Computed values

compound & system & theory & remark & result \\
\hline
HfO2 in the polar orthorhombic Pca2_1 phase & -1% biaxial strain relative to the polar phase's (111) plane, lowest-energy orientation for this phase & r²SCAN & not checked against measurements & energy relative to the polar orthorhombic Pca2_1 film 0.0 meV per formula unit \\
electron-attachment-induced fragmentation of vapor-phase SOF2 into SOF⁻ and neutral F & - & CCSD(T)//ωB97X-D3(BJ) & not checked against measurements & thermochemical onset at 0 K 2.63 eV \\
AlOF (amorphous) & reaction Al* + F* + SiH4(g) → AlH* + SiH3F(g) at a top Al atom (originally bonded to 4 F and 2 O), for a reconstructed variant of the surface, lateral cell area 1.39 nm² & rev-vdW-DF2//r2SCAN+rVV10 & not checked against measurements; one site of one small amorphous model & ΔE_rxn for the ligand-uptake step 0.76 eV \\
single gas-phase pair of neutral Y and Re atoms & zero of energy at infinitely separated atoms, lowest electronic state obtained & scalar-relativistic LDA & not checked against measurements & interatomic potential at 0.35 Å 9848.7 eV; interatomic potential at 0.4 Å 6763.8 eV; interatomic potential at 0.45 Å 4751.5 eV; interatomic potential at 0.5 Å 3359.1 eV; interatomic potential at 0.6 Å 1766.9 eV; interatomic potential at 0.7 Å 1006.5 eV \\
non-crystalline In–Ga–Zn oxide with [In]:[Ga]:[Zn] = 3:1:2 & O atom (neighbours In at 2.12 Å (which has 5 O), Zn at 2.15 Å (4 O), In at 2.17 Å (6 O), In at 2.29 Å (6 O)), defect-free, melt-quenched sample 6 & r²SCAN & not checked against measurements; a learned potential made the glass & initial-state O 1s binding energy relative to the average for oxygen in the defect-free film 0.11 eV \\
polar Pca2₁ Hf0.5Zr0.5O2 containing Ni on 6.25% of cation sites together with compensating O-site vacancies on 3.12% of O sites & stress-free, Hf15Zr15Ni2O62 SQS supercell, one configuration & r2SCAN+rVV10 & - & effective CN of O 3.4; mean bond distance of O to its bonded neighbours 2.126 angstrom \\
amorphous InGaZnO4 cooled from the melt at 270 K/ps & Ga atom (neighbours O at 1.88, 1.88, 1.97 and 2.02 Å; H at 1.79 Å; nearest metal Zn at 2.94 Å; 1.53 Å from the defect) at an O vacancy holding one H (charge +1; as H on metal; the missing O was bonded to 2 In and 1 Ga; nearest metals Ga at 1.5 Å, In at 2.2 Å, In at 2.7 Å, Ga at 3.5 Å and Ga at 3.6 Å) & r²SCAN & not checked against measurements; a learned potential made the glass; without the cell's charged background, about 0.2 eV higher per unit of positive charge; with the core hole its sign may differ & initial-state Ga 1s binding energy relative to the average for gallium in the defect-free film 0.46 eV; Ga 1s binding energy shift in the initial-state approximation, relative to the same atom without the defect 0.16 eV \\
W(110) surface with adsorbed W(N(CH3)2) & - & rev-vdW-DF2 & this method missed its lab check & ΔE_form (ref. W(s), CH4(g), NH3(g), H2(g)) 1.90 eV \\
α-cristobalite SiO2(101) with 4.9 single silanols per nm² & Si atom (in C2H6ClSi; bonded to 2 C and Cl, and to O of the surface) of the adsorbed product of the step O-H* + SiMe3Cl → O-SiMe2Cl* + CH4, coverage 0.61 per nm² & HSE06 ΔSCF on r2SCAN+rVV10 geometries & its lab check passed, but had no case like this; the product may have lower forms & Si 2p3/2 XPS binding energy referred to the vacuum level of the surface before adsorption and calibrated to a single measured peak 107.87 eV; Si 2p3/2 relative binding energy (substrate line set to zero) -0.82 eV \\
the aqueous reaction HF + Si(OH)3(OB(OH)2) → B(OH)3 + SiF(OH)3 & undissociated molecules at 1 mol/L in pure water, no explicit solvent & r2SCAN-D4/SMD//B3LYP-D4 & ωB97M-V favors borates' fluorination far too much, to judge by measurements; the continuum hydrates HF too weakly & ΔG at 25 °C -47.5 kJ/mol \\
N occupying the oxygen site in amorphous 3:2:1 In-Ga-Zn oxide & O site, first coordination shell in the undefected structure: 2 Ga (1.85, 1.88 Å) + 1 In (2.20 Å) & HSE06 & a learned potential made the glass; not checked against measurements, and a related check on crystals missed; the RPA puts such levels lower in energy; one site in one model & transition level ε(+/-) measured down from the CBM 0.61 eV \\
MoCl4 on Mo(110) with 6.2 preadsorbed O atoms per nm² & cell cross-section 1.12 nm^2 & rev-vdW-DF2 & the layer rearranges into a higher form than its reference, and a lower one may exist; it may split as it lands & nearest-neighbor distance from adsorbate Mo to surface Mo 2.55 angstrom; minimum adsorbate–surface Cl–Mo distance 2.48 angstrom; length of the longest Mo-Cl bond within the adsorbed species 2.53 angstrom \\
single Ir atom on unsupported 1H-phase MoS2 monolayer with a Mo vacancy and three of the S atoms bonded to it also missing, cut from the upper face & adsorbed from above & r2SCAN+rVV10 & - & Ir Bader charge -0.13 e; local magnetic moment on the Ir atom from Hirshfeld partitioning 0.09 μB; spin moment of the whole cell (N↑ − N↓) 1 μB; shortest Ir-S distance 2.27 angstrom; shortest Ir-Mo distance 2.83 angstrom \\
reaction AlH3(N(CH3)3)* → AlH3* + N(CH3)3* on Al-terminated θ-CuAl2(001) precovered with 8.2 Cl per nm² & cell cross-section 1.46 nm^2 & harmonic transition-state theory on rev-vdW-DF2 & this method missed its lab check on clean surfaces' barriers; the surface itself rearranges; no saddle, and the path may rise further; may be too fast, as any rise to the separated fragments isn't counted & 200 °C forward rate constant, log10(k/s⁻¹) -0.3; 300 °C forward rate constant, log10(k/s⁻¹) 2.2; 400 °C forward rate constant, log10(k/s⁻¹) 4.0 \\
[Mn(C2O4)(H2O)4](aq) & octahedral, sextet, ligand bound by 2 carboxyl O; ligand, in any protonation state: oxalate & ωB97M-V/SMD//B3LYP-D4 with 12 explicit outer waters & - & total charge on the outer waters from IAO population analysis 0.08 e \\
beta-Si3N4 & Tc substituting for Si (Tc_Si), charge -1, atom: N with 2 Si at 1.66 to 1.67 Å and 1 Tc at 1.97 Å, 2.0 Å from the defect & r²SCAN & - & ground-state Bader charge of N -2.06 e; Bader charge difference Δq of N (defective minus pristine crystal) 0.25 e \\
HCN adsorbed on Mo/Si-terminated tetragonal MoSi2(110) & - & rev-vdW-DF2 & - & minimum adsorbate–surface C–Si distance 1.88 angstrom; minimum adsorbate–surface C–Mo distance 2.22 angstrom; minimum adsorbate–surface N–Si distance 1.80 angstrom; minimum adsorbate–surface N–Mo distance 2.15 angstrom; d(C–H) in the adsorbate 1.10 angstrom; d(C–N) in the adsorbate 1.38 angstrom \\
Si4O5N2 layer on the (001) surface of silicon & Si atom (bonded to 4 Si at 2.34 to 2.37 Å; 2.6 Å from the defect's centre; 7.5 Å into the Si from the interface) at interstitial H (charge -1; 7.9 Å into the Si from the interface) in a stack & r2SCAN ΔSCF on HSE06 geometries & atoms' shifts narrowly missed their lab check; one small model of the interface; the frozen core made Si's shifts 12% too large in test molecules & change in the same atom's Si 2p binding energy on introducing the defect -0.60 eV \\
the gas-phase dissociative electron attachment e⁻ + Zn(NCO)2 → Zn(NCO)⁻ + NCO & - & ωB97M-V//ωB97X-D3(BJ) & not checked against measurements & thermochemical onset at 0 K 2.13 eV \\
surface reaction SiClCH2CHCH2* → SiCH2CHCH2* + Cl* on the Si-terminated MnP-type RhSi(011) surface (axes b < a < c) & - & rev-vdW-DF2 & this method missed its lab check & intrinsic activation energy of the surface step, from the adsorbed reactant 0.29 eV \\
an isolated pair of neutral Mg and Au atoms & lowest electronic state found, spin-unrestricted & scalar-relativistic ωB97M-V & unlike r2SCAN's & difference between the numbers of majority- and minority-spin electrons at 0.45 Å 1; difference between the numbers of majority- and minority-spin electrons at 0.7 Å 1; difference between the numbers of majority- and minority-spin electrons at 1.1 Å 1 \\
gas-phase dissociative ionization e⁻ + VMe → V⁺ + CH3 + 2 e⁻ & - & CCSD(T)//ωB97X-D3(BJ) & not checked against measurements & thermochemical onset at 0 K 9.00 eV \\
P21/c monoclinic phase of ZrO2 with Ge dopants occupying 6.25% of cation sites & epitaxial constraint: polar phase (001), biaxial strain -3%, orientation of lowest energy for this phase, 1 SQS, Zr30Ge2O64 & r2SCAN+rVV10 & - & mass density 6.000 g/cc; effective polar vibrational mode frequency 365 cm-1 \\
gas-phase Cl/N(CH3)2 exchange between MoCl4 and Al(N(CH3)2)3 yielding Mo(N(CH3)2)Cl3 and Al(N(CH3)2)2Cl & - & collision theory for hard spheres 5 Å across & not checked against measurements; no saddle was found, and the real rate may be far lower; the pair may be trapped as a complex & log10 k∞ at 100 °C (upper limit, k∞ in cm³ molecule⁻¹ s⁻¹) -9.6; log10 k∞ at 200 °C (upper limit, k∞ in cm³ molecule⁻¹ s⁻¹) -9.6; log10 k∞ at 300 °C (upper limit, k∞ in cm³ molecule⁻¹ s⁻¹) -9.6; log10 k∞ at 400 °C (upper limit, k∞ in cm³ molecule⁻¹ s⁻¹) -9.5 \\